{"compound": "Sc₃Zn₂InO₈", "space_group": "Cm", "system": "(010) plane strained biaxially by +1.5%", "method": "DFT (PBE)", "computed E_gap [eV]": 2.1}
{"compound": "WNi", "space_group": "P4/mmm", "system": "-1.6% biaxial strain in the (001) plane", "method": "rSCAN", "density of states within about 0.2 eV of the Fermi energy [states/eV per atom]": 0.907, "mean magnitude of the group velocity on the Fermi surface [10⁵ m/s]": 4.422, "E_strained − E_unstrained [meV atom⁻¹]": 7.122, "mean in-plane stress σ∥ (positive = tensile) [GPa]": -5.482}
{"compound": "AuSi₄", "space_group": "Ccce", "method": "DFT (PBEsol)", "largest Si–ligand distance in the first coordination shell [Å]": 2.582}
{"compound": "NbVP₂", "space_group": "Imm2", "system": "(001) in-plane biaxial strain of -4.5%, no out-of-plane cell relaxation", "method": "DFT (PBEsol)", "density of states within about 0.2 eV of the Fermi energy [states/eV per atom]": 0.261, "mean magnitude of the group velocity on the Fermi surface [10⁵ m/s]": 2.862}